Calculated properties

ωB97M-V without VV10//ωB97X-D3(BJ) run on gaseous TaMe3, name: trimethyltantalum (remark: a ground state's spin is unsure; spin-contaminated) finished: net dipole moment = 0.01 D
rev-vdW-DF2//r2SCAN+rVV10 run on (0001) surface of fluorinated α-Al₂O₃, 15.3 F atoms/nm², reaction Al* + 3 F* + Hdmae(g) → Al vacancy + AlF2(dmae)(g) + HF(g) (dmae = 2-dimethylaminoethoxide) at a top Al atom (originally bonded to 3 O and 3 F), 1.37 nm² cell (remark: r2SCAN+rVV10 missed its lab check on which materials etch) finished: overall energy of reaction per atom etched = 3.23 eV
HISS run on As dangling bond (backed by one As, one Ga and one In) with added H near the interface of Al2O3 on As-terminated In0.5Ga0.5As(001), 0.9 Å into the In0.5Ga0.5As from interface 1, the upper As-terminated (001) face of In0.5Ga0.5As against Al2O3 (remark: one site in one model; a lower structure may be missing; includes a wider rearrangement of the stack; the defect moves or rebonds away from this site; the same calculation in HSE06 missed its lab check) finished: E_t − E_v (0/-2), In₀.₅Ga₀.₅As = 0.77 eV
DD-PBE0 on HSE06 geometries run on h-boron nitride (No. 194), interstitial hydrogen atom, at the measured lattice, charge 0, spin 1/2, about C3v symmetry, nucleus: B with 3 N at 1.44 to 1.45 Å, 2.94 Å from the atom with the most spin, mean of 6 alike (remark: this charge is never the stable one) finished: isotropic ¹¹B hyperfine coupling constant = -4.04 MHz, A_dip(¹¹B) (A∥ = A_iso + 2A_dip) = 0.69 MHz, e²qQ/h for ¹¹B = 3.69 MHz, Voronoi atomic spin population ρ = 0.005 electrons
r2SCAN+rVV10 run on polar orthorhombic (Pca21) ZrO2 with Sr on 3.12% of the cation sites and compensating vacancies on 1.56% of the O sites, clamped to the polar phase's (111) plane at 0% biaxial strain, in its own lowest orientation, one quasi-random Zr31SrO63 cell finished: effective coordination number of Sr = 6.3, mean bond length at Sr sites = 2.443 angstrom, effective coordination number of Zr = 6.6, mean bond length at Zr sites = 2.143 angstrom, effective coordination number of O = 3.3, mean bond length at O sites = 2.144 angstrom
rev-vdW-DF2 run on cyclo[C(CHCH₂)CHCHCHCHCH]* + O* → cyclo[C(CHCH)CHCHCHCHCH]* + OH* on Mo(111) (remark: this method missed its lab check) finished: energy barrier measured from the isolated adsorbed reactants = 1.04 eV
r2SCAN run on tetragonal (P42/nmc) ZrO2 with Gd on 12.5% of the cation sites and compensating vacancies on 3.12% of the O sites, clamped to the polar phase's (111) plane at -2% biaxial strain, in its own lowest orientation, one quasi-random Zr28Gd4O62 cell (remark: the same calculation in r2SCAN+rVV10 missed its lab check; the tetragonal cell is distorted, and is tetragonal only on average) finished: one third of the trace of the static dielectric tensor at fixed strain = 35.7, static relative permittivity perpendicular to the film plane, strain held fixed, 4-fold axis inclined about 55° to the normal = 42.5, lowest principal static dielectric constant at constant strain = 26.6, intermediate principal clamped static permittivity ε^S = 34.6, highest principal static relative permittivity at constant strain = 45.7
r2SCAN with HSE06 band edges run on rutile SnO2 (P42/mnm), interstitial F (remark: a lower state may be missing; the guest may have taken a host atom's site; the host's gap may be too narrow; the carriers probably lie mostly on the host's atoms) finished: trap level E_t − E_v (+/−) = 1.91 eV, trap depth E_c − E_t (+/−) = 0.94 eV